Simulation summary

## otherwise clean GaN(10-10), reaction C2H5* + H* → C2H6(g) (recombinative desorption) at two top atoms that face each other across a trough (Ga-C2H5 and N-H), 1.32 nm² cell
ωB97M-V//r2SCAN+rVV10 results
remark: r2SCAN+rVV10 missed its lab check on barriers
activation barrier (from the start of the path): 1.69 eV
reverse barrier (from the adsorbed products): 0.88 eV